With r2SCAN+rVV10, we obtain for wurtzite-type GaN with zinc substituted on 8.33% and hafnium on 8.33% of the cation sites (stress-free, one quasi-random Ga40Zn4Hf4N48 cell) an ECN(Ga) of 4.0, a mean bond distance of Ga to its bonded neighbours of 1.948 angstrom, an ECN(Zn) of 4.0, a mean bond distance of Zn to its bonded neighbours of 2.033 angstrom, an ECN(Hf) of 4.0 and a mean bond distance of Hf to its bonded neighbours of 2.039 angstrom.

Calculations on (Ca, Ta)-codoped GaN in the rocksalt structure (4.17% and 2.08% of cation sites, respectively) (stress-free, one quasi-random Ga45Ca2TaN48 cell) with r2SCAN+rVV10 yield an ECN(Ga) of 5.9, a mean bond distance of Ga to its bonded neighbours of 2.111 angstrom, an ECN(Ta) of 6.0, a mean bond distance of Ta to its bonded neighbours of 2.094 angstrom, an ECN(Ca) of 6.0 and a mean bond distance of Ca to its bonded neighbours of 2.296 angstrom.

With r2SCAN+rVV10, we obtain for wurtzite-type GaN with zinc substituted on 16.7% and niobium on 8.33% of the cation sites (stress-free, one quasi-random Ga36Zn8Nb4N48 cell) an ECN(Ga) of 3.9, a mean bond distance of Ga to its bonded neighbours of 1.945 angstrom, an ECN(Zn) of 3.9, a mean bond distance of Zn to its bonded neighbours of 2.020 angstrom, an ECN(Nb) of 3.9 and a mean bond distance of Nb to its bonded neighbours of 1.949 angstrom.

Calculations on tetragonal (P42/nmc) Hf0.5Zr0.5O2 with Ga on 3.12% of the cation sites and F on 1.56% of the anion sites (stress-free, one quasi-random Zr16Hf15GaO63F cell) with r2SCAN+rVV10 yield an ECN(Ga) of 4.0, a mean bond distance of Ga to its bonded neighbours of 1.885 angstrom, an ECN(Hf) of 6.4, a mean bond distance of Hf to its bonded neighbours of 2.130 angstrom, an ECN(Zr) of 6.6 and a mean bond distance of Zr to its bonded neighbours of 2.148 angstrom.

Calculations on Y-substituted wurtzite GaN (16.7% cation-site substitution) ((0001) film at +3% biaxial strain, one quasi-random Ga40Y8N48 cell) with r2SCAN+rVV10 yield an ECN(Ga) of 4.0, a mean bond distance of Ga to its bonded neighbours of 1.984 angstrom, an ECN(Y) of 4.1, a mean bond distance of Y to its bonded neighbours of 2.251 angstrom, an ECN(N) of 3.7 and a mean bond distance of N to its bonded neighbours of 2.005 angstrom.

Calculations on zinc blende GaN co-doped with 4.17% Mg and 4.17% Zr on the cation sites (stress-free, one quasi-random Ga44Mg2Zr2N48 cell) with r2SCAN+rVV10 yield an ECN(Ga) of 4.0, a mean bond distance of Ga to its bonded neighbours of 1.948 angstrom, an ECN(Zr) of 4.0, a mean bond distance of Zr to its bonded neighbours of 2.054 angstrom, an ECN(Mg) of 4.0 and a mean bond distance of Mg to its bonded neighbours of 2.037 angstrom.

With r2SCAN+rVV10, we obtain for In-substituted wurtzite GaN (33.3% cation-site substitution) ((0001) film at +2% biaxial strain, one quasi-random Ga32In16N48 cell) an ECN(Ga) of 4.0, a mean bond distance of Ga to its bonded neighbours of 1.979 angstrom, an ECN(In) of 4.0, a mean bond distance of In to its bonded neighbours of 2.150 angstrom, an ECN(N) of 3.8 and a mean bond distance of N to its bonded neighbours of 2.019 angstrom.

Calculations on wurtzite GaN with B on 16.7% of the cation sites ((0001) film at +1% biaxial strain, one quasi-random Ga40B8N48 cell) with r2SCAN+rVV10 yield an ECN(Ga) of 4.0, a mean bond distance of Ga to its bonded neighbours of 1.942 angstrom, an ECN(B) of 3.8, a mean bond distance of B to its bonded neighbours of 1.642 angstrom, an ECN(N) of 3.4 and a mean bond distance of N to its bonded neighbours of 1.844 angstrom.

With r2SCAN+rVV10, we obtain for wurtzite-type GaN with calcium substituted on 4.17% and silicon on 4.17% of the cation sites (stress-free, one quasi-random Ga44Ca2Si2N48 cell) an ECN(Ga) of 4.0, a mean bond distance of Ga to its bonded neighbours of 1.945 angstrom, an ECN(Ca) of 4.0, a mean bond distance of Ca to its bonded neighbours of 2.229 angstrom, an ECN(Si) of 4.0 and a mean bond distance of Si to its bonded neighbours of 1.777 angstrom.